Calculated properties

* V2TaNbO8 (space group Imm2): PET-OMat-S (machine-learned potential) Hill shear modulus 83.08 GPa, VRH Young's modulus 219.1 GPa, highest zone-center phonon frequency of the computed cell 800.8 cm-1, formation energy referenced to the I41md phases of VNbO4 and VTaO4 0.266 meV atom⁻¹, Voigt-Reuss-Hill Poisson ratio ν_VRH 0.319, polycrystalline longitudinal sound velocity 7.202 km s⁻¹
* RbZn4As3 (space group P4/mmm), V_{Zn}⁰ defect, pure-element reservoirs, 32-atom supercell: DFT-PBE (remark: doubtful) formation enthalpy 0.89 eV
* ordered Hf0.5Ti0.5O2 (001) (space group P2/c), 10.2-Å-thick slab: DFT-PBEsol VBM depth below vacuum 6.82 eV
* ordered CdS0.5Se0.5 (100) (space group Pmn2_1), 4.2-Å-thick slab: HSE06@PBE computed lowest direct bandgap 3.158 eV
* NiAs-type NiBi, Bi_{Ni}⁰ defect, cell size N_atoms = 32: DFT-r2SCAN mean outward displacement of first-shell atoms from the defect site 0.222 Å, maximum host-atom displacement 0.282 Å
* wurtzite SiC, Ga_{Si} defect, 1-in-18 doping, with -0.75% equibiaxial strain parallel to (0001): DFT-PBEsol lattice constant a 3.052 Å, c 5.091 Å, average of the 4 shortest interatomic distances from the doping site 1.986 Å, atomic volume change ΔΩ/Ω_0 0.702 %
* In4AlGaP4As2 (space group C222): DFT-HSE06 computed energy gap 1.55 eV
* α-quartz SiO2 (space group P3121), (0001) surface, 11.0 Å film: DFT-PBE EA 4.72 eV [measured: SiO2 (amorphous): electron affinity 0.9 eV (298 K)]
* Ni2B (101) (space group I4/mcm), 6.5-Å-thick slab: DFT-PBE work function φ 4.87 eV
* GeCSi10 (space group Cm): MACE-MPA-0 (machine-learned potential) polycrystalline longitudinal sound velocity 7.030 km s⁻¹, polycrystalline shear wave velocity 4.082 km s⁻¹, Debye temperature from elastic wave velocities 507.2 K
* scheelite SrWO4 (001), 11.8-Å-thick slab: DFT-PBEsol surface energy σ 0.47 J/m2
* ZnSiCS, (11-20) film, slab thickness of about 8 Å, indexed in the ordered cell, S atoms nearest the surface replaced with Se: DFT-PBEsol EA 3.97 eV